{"formula": "3C-carborundum", "sg": "F-43m", "case": "Be_{Si} center, q = -1, 1 unpaired spin", "xc": "PBEsol", "remark": "its small supercell probably lowers the symmetry; from a small supercell, whose images affect the defect strongly; sensitive to a small gap between the defect's levels", "Be–C stretching force constant for the nearest C atom [eV/Å²]": 4.5, "k_stretch(Be–C) for the 2nd–3rd closest C atoms to Be [eV/Å²]": 3.0, "bond-stretching force constant k between Be and its 4th closest C atom [eV/Å²]": -0.9}